Calculated properties

At the PBEsol on HSE06 geometries level, the complex formed by O-site F and O-site N in C-type Y2O3 (charge +1, spin 1/2, about C1 symmetry, nucleus: Y with 4 O at 2.16 to 2.30 Å, 1 N at 2.31 Å and 1 F at 2.53 Å, 2.31 Å from the atom with the most spin) shows a net spin on the atom (in its Voronoi cell) of -0.004 electrons.
According to r2SCAN on r2SCAN+rVV10 geometries, an m-ZrO2 (111) slab in vacuum (P21/c, 6 cation layers) (no adsorbates, 1 Al substituting for Zr and 1 H_i per 49 Å² supercell, dopants in the outermost cation plane) (remark: the same calculation in r2SCAN+rVV10 missed its lab check; includes a lasting rearrangement of the host) has a segregation energy from the film's middle (negative if favorable) of -0.932 eV per Al.
At the CCSD(T)//ωB97X-D3(BJ) level, the gas-phase dissociative electron attachment e⁻ + GeMe3(OMe) → GeMe2(OMe) + CH3⁻ (remark: not checked against measurements) shows a thermochemical threshold energy at 0 K of 3.41 eV.
According to r2SCAN+rVV10, the band of the bend of SiH bonded to three Ru (mixed with the antisymmetric stretch of H bonded to Ru and Si; the lower in wavenumber of 2 such; 2 modes per cell) at the reacting site before the step SiH3* → SiH2* + H* (earlier: SiH4 dissociates at its bond to H) on clean Ru(0001) surface (1.0 nm² supercell) (remark: not checked against measurements; other bonds also changed, which the equation doesn't show) has an infrared intensity (per cell, field normal to the surface) of 0.1 km/mol.
At the r2SCAN with semicore states level, a Ga atom (bonded to 4 O at 1.88 to 1.94 Å) in amorphous oxide of Ga and Zn in the atomic ratio 2:1 (pristine structure from quench run 3) (remark: such values missed their lab check; a learned potential made the glass) shows a quadrupole coupling C_Q of ⁷¹Ga of 22.9 MHz.
At the ωB97M-V//ωB97X-D3(BJ) level, gaseous BMe2(CH2SiMe3) (name: dimethyl(trimethylsilylmethyl)borane) shows a change in the cation's energy on relaxing from the neutral's geometry of -0.84 eV.
According to r2SCAN+rVV10, a free-standing (110) film of 5 cation layers cut from rock salt (Fm-3m) GaN (bare) (remark: not checked against measurements; unsure, as the film's gap is nearly or fully closed in r2SCAN+rVV10; it may have no barrier to the lower form; only metastable) has an energy above the lowest structure found for this film of 600 meV per cation.
At the rev-vdW-DF2 level, H2O2* → OOH* + H* on Mo(110) precovered with 10.7 O/nm² (1.12 nm² surface supercell) (remark: not checked against measurements; an adsorbed state may be short-lived; the layer rearranges into a lower form than its reference; a bond is so stretched that an adsorbate may be little more than its pieces; a pose with a barely broken bond is lower; includes a transfer of charge that depends on the cell, and is probably overstated; the layer has a lower arrangement that the search missed) shows a reaction energy (each species adsorbed separately) of -1.16 eV.
At the HSE06 on r2SCAN+rVV10 geometries level, a bilayer of GaSe-type Ga2SeTe (Se-Ga-Ga-Te from the bottom) on ZrSe2 in AbC BaaB stacking (registry given bottom first, anions in caps, strained to a shared lattice constant a) (remark: not checked against measurements) shows a calculated band gap of 0.66 eV.
According to HSE06 (partly with r2SCAN force constants) + T-matrix and Boltzmann transport, Ta on C's site in 4H-SiC (space group P63mc) (4H polytype, quasi-cubic (k) C site, charge +3, Ta relaxed off the site, like an interstitial beside a vacancy, no free-carrier scattering, 1e20 defects/cm³, averaged over directions) (remark: the same calculation in r2SCAN missed its lab check on dopants that give free carriers; the defect's scattering is probably a little low; from a small supercell, whose images affect the defect strongly) has a lattice thermal conductivity at 300 K (with only the defect's force-constant change) of 177 W/(m K).
At the DD-PBE0 on HSE06 geometries level, the complex formed by Mg at a substitutional site and Sn at a substitutional site in cubic diamond (C) (q = +1, S = 1/2, approximate Cs symmetry) shows a net spin on all the C atoms of 0.97 electrons, a net spin on all the Mg atoms of 0.02 electrons and a net spin on all the Sn atoms of 0.01 electrons.
At the DD-PBE0 on HSE06 geometries level, Ti-site Pd in rutile TiO2 (space group P42/mnm) (charge +1, spin 1/2, about C1 symmetry, nucleus: Ti with 6 O at 1.89 to 2.04 Å, 4.57 Å from the atom with the most spin) (remark: not checked against measurements; a lower, rearranged state exists) shows a quadrupole coupling eQVzz/h of ⁴⁷Ti of -15.9 MHz.